1. aqueous [InCl(H2O)5]²⁺, octahedral, singlet: ωB97M-V/SMD//B3LYP-D4 with no outer waters HOMO energy -11.026 eV, lowest unoccupied molecular orbital (LUMO) energy (state may be diffuse) -0.172 eV, continuum solvation energy -1016.2 kJ/mol, dipole moment in the center-of-mass frame 14.42 D
2. uncharged aqueous species [SiF3(OH)(H2O)], trigonal bipyramidal, singlet: ωB97M-V/SMD//B3LYP-D4 with no outer waters HOMO energy -12.502 eV, lowest unoccupied molecular orbital (LUMO) energy (state may be diffuse) 0.610 eV, continuum solvation energy -81.2 kJ/mol, molecular electric dipole moment 8.88 D
3. [MoF4(OH)2]2− in water, octahedral, triplet: ωB97M-V/SMD//B3LYP-D4 with no outer waters HOMO energy -7.705 eV, lowest unoccupied molecular orbital (LUMO) energy (state may be diffuse) 0.605 eV, continuum solvation energy -879.0 kJ/mol, dipole moment in the center-of-mass frame 5.04 D
4. uncharged aqueous species [Sb(C2O4)(OH)(H2O)], distorted seesaw, singlet, ligand bound by 2 carboxyl O; ligand, in any protonation state: oxalate: ωB97M-V/SMD//B3LYP-D4 with no outer waters HOMO energy -10.408 eV, lowest unoccupied molecular orbital (LUMO) energy (state may be diffuse) 0.439 eV, continuum solvation energy -194.6 kJ/mol, molecular electric dipole moment 19.85 D
5. aqueous [Si(C6H5O)(OH)3], tetrahedral, singlet, ligand bound by 1 phenolic O; ligand, in any protonation state: phenolate: ωB97M-V/SMD//B3LYP-D4 with no outer waters HOMO energy -8.834 eV, lowest unoccupied molecular orbital (LUMO) energy (state may be diffuse) 0.649 eV, continuum solvation energy -55.9 kJ/mol, molecular electric dipole moment 1.01 D
6. aqueous species Al(NO3)(OH)(H2O)4⁺, octahedral, singlet, ligand bound by 1 O; ligand, in any protonation state: nitrate: ωB97M-V/SMD//B3LYP-D4 with no outer waters HOMO energy -10.958 eV, lowest unoccupied molecular orbital (LUMO) energy (state may be diffuse) 0.402 eV, continuum solvation energy -419.8 kJ/mol, dipole moment in the center-of-mass frame 18.22 D
7. aqueous [Al(HP2O7)(OH)(H2O)3]⁻, octahedral, singlet, ligand bound by 2 phosphoryl O, protonated at phosphoryl O; ligand, in any protonation state: pyrophosphate: ωB97M-V/SMD//B3LYP-D4 with no outer waters HOMO energy -10.041 eV, lowest unoccupied molecular orbital (LUMO) energy (state may be diffuse) 0.545 eV, continuum solvation energy -518.3 kJ/mol, dipole moment in the center-of-mass frame 28.96 D
8. uncharged aqueous species [Ta(C3H2O4)(C3H3O4)(OH)2(H2O)], distorted octahedral, singlet, ligand bound by 3 carboxyl O, protonated at carboxyl O; ligand, in any protonation state: malonate: ωB97M-V/SMD//B3LYP-D4 with no outer waters HOMO energy -10.491 eV, lowest unoccupied molecular orbital (LUMO) energy (state may be diffuse) 0.398 eV, continuum solvation energy -156.6 kJ/mol, molecular electric dipole moment 11.40 D
9. [NbOCl(OH)4]2− in water, distorted octahedral, singlet: ωB97M-V/SMD//B3LYP-D4 with no outer waters HOMO energy -9.345 eV, lowest unoccupied molecular orbital (LUMO) energy (state may be diffuse) 0.837 eV, continuum solvation energy -832.6 kJ/mol, dipole moment in the center-of-mass frame 2.68 D
10. uncharged aqueous species [Ru(C3H2O4)(H2O)4], octahedral, singlet, ligand bound by 2 carboxyl O; ligand, in any protonation state: malonate: ωB97M-V/SMD//B3LYP-D4 with no outer waters HOMO energy -7.689 eV, lowest unoccupied molecular orbital (LUMO) energy (state may be diffuse) 0.554 eV, continuum solvation energy -262.4 kJ/mol, molecular electric dipole moment 20.24 D
11. [CdF3(H2O)2]⁻ in aqueous solution, distorted trigonal bipyramidal, singlet: ωB97M-V/SMD//B3LYP-D4 with no outer waters HOMO energy -11.179 eV, lowest unoccupied molecular orbital (LUMO) energy (state may be diffuse) 0.547 eV, continuum solvation energy -320.8 kJ/mol, dipole moment in the center-of-mass frame 5.56 D
12. aqueous [RuF4(H2O)2]⁻, octahedral, doublet: ωB97M-V/SMD//B3LYP-D4 with no outer waters HOMO energy -8.377 eV, lowest unoccupied molecular orbital (LUMO) energy (state may be diffuse) 0.423 eV, continuum solvation energy -357.7 kJ/mol, dipole moment in the center-of-mass frame 0.12 D
13. aqueous species FeF2(H2O)4⁺, octahedral, sextet: ωB97M-V/SMD//B3LYP-D4 with no outer waters HOMO energy -11.803 eV, lowest unoccupied molecular orbital (LUMO) energy (state may be diffuse) -1.320 eV, continuum solvation energy -416.7 kJ/mol, dipole moment in the center-of-mass frame 15.43 D
14. aqueous [Ag(S2O3)2]³⁻, linear, singlet, ligand bound by 2 S; ligand, in any protonation state: thiosulfate: ωB97M-V/SMD//B3LYP-D4 with no outer waters HOMO energy -8.246 eV, lowest unoccupied molecular orbital (LUMO) energy (state may be diffuse) 0.652 eV, continuum solvation energy -1505.6 kJ/mol, dipole moment in the center-of-mass frame 10.58 D
15. [Zn(C6H4O2)(OH)(H2O)]⁻ in aqueous solution, distorted tetrahedral, singlet, ligand bound by 2 phenolic O; ligand, in any protonation state: catecholate: ωB97M-V/SMD//B3LYP-D4 with no outer waters HOMO energy -7.110 eV, lowest unoccupied molecular orbital (LUMO) energy (state may be diffuse) 0.658 eV, continuum solvation energy -296.7 kJ/mol, dipole moment in the center-of-mass frame 5.23 D
16. [Ni(C6H4O2)(OH)(H2O)3]⁻ in aqueous solution, octahedral, triplet, ligand bound by 2 phenolic O; ligand, in any protonation state: catecholate: ωB97M-V/SMD//B3LYP-D4 with no outer waters HOMO energy -6.853 eV, lowest unoccupied molecular orbital (LUMO) energy (state may be diffuse) 0.720 eV, continuum solvation energy -329.3 kJ/mol, dipole moment in the center-of-mass frame 6.74 D
17. uncharged aqueous species [CrO2(O2)(H2O)], roughly trigonal bipyramidal, singlet, ligand bound by 2 O; ligand, in any protonation state: peroxide: ωB97M-V/SMD//B3LYP-D4 with no outer waters HOMO energy -10.055 eV, lowest unoccupied molecular orbital (LUMO) energy (state may be diffuse) -1.211 eV, continuum solvation energy -91.6 kJ/mol, molecular electric dipole moment 7.68 D
18. [In(NH2OH)(OH)(H2O)4]²⁺ dissolved in water, octahedral, singlet, ligand bound by 1 O on N, protonated at amine N; ligand, in any protonation state: hydroxylamine: ωB97M-V/SMD//B3LYP-D4 with no outer waters HOMO energy -10.799 eV, lowest unoccupied molecular orbital (LUMO) energy (state may be diffuse) 0.002 eV, continuum solvation energy -923.2 kJ/mol, dipole moment in the center-of-mass frame 5.20 D
19. aqueous [Ga(HS)(H2O)5]²⁺, octahedral, singlet; ligand, in any protonation state: sulfide: ωB97M-V/SMD//B3LYP-D4 with no outer waters HOMO energy -9.451 eV, lowest unoccupied molecular orbital (LUMO) energy (state may be diffuse) 0.111 eV, continuum solvation energy -1012.7 kJ/mol, dipole moment in the center-of-mass frame 15.87 D
20. uncharged aqueous species [CrO2(H3SiO4)(OH)], tetrahedral, singlet, ligand bound by 1 O, protonated at O ×3; ligand, in any protonation state: silicate: ωB97M-V/SMD//B3LYP-D4 with no outer waters HOMO energy -11.612 eV, lowest unoccupied molecular orbital (LUMO) energy (state may be diffuse) -1.641 eV, continuum solvation energy -87.7 kJ/mol, molecular electric dipole moment 7.19 D